Calculated properties

According to r2SCAN meta-GGA, AgAl3 (space group Pmmm) (remark: doubtful: two programs disagree under PBEsol) has a mean Grüneisen parameter at 300 K of 2.262.